{"formula": "B2 O9 S2", "case": "neutral boron vacancy (V_B) in a sheet, 52-atom cell", "xc": "DFT (PBEsol)", "total magnetic moment per cell [Bohr magnetons]": 3, "maximum local spin moment [Bohr magnetons]": 0.775}
{"formula": "rhombohedral Cd3 Mg1 S2 Se2", "sg": "R3m, no. 160", "case": "silver substitutional on magnesium (Ag_Mg), 1 in 4", "xc": "PBEsol+D3", "remark": "doubtful: the moment doesn't fit the electron count, so bands are partly filled on this k-mesh", "total magnetic moment per cell [Bohr magnetons]": 0.518, "maximum local spin moment [Bohr magnetons]": 0.135}
{"formula": "monoclinic Mg2 Mn1 O3", "sg": "C2/m, no. 12", "case": "lithium substitutional on magnesium (Li_Mg), 1 in 8", "xc": "DFT (r2SCAN)", "total magnetic moment per cell [Bohr magnetons]": 1, "maximum local spin moment [Bohr magnetons]": 4.313}
{"formula": "wurtz-stannite Cu2MnSiSe4", "case": "cobalt substitutional on copper (Co_Cu), 1 in 8", "xc": "rVV10+U", "total magnetic moment per cell [Bohr magnetons]": 22, "maximum local spin moment [Bohr magnetons]": 4.525}